Formula & Space group & Method & Result \\
\hline
MnPt2Pd9 & P-3m1 & SevenNet-l3i5 (machine-learned potential) & B0 173 GPa \\
IrCo2 & C2/m, No. 12 & MACE-MPA-0 (machine-learned potential) & GH 134.4 GPa; isotropic Young's modulus in the Voigt–Reuss–Hill (VRH) scheme 340.8 GPa \\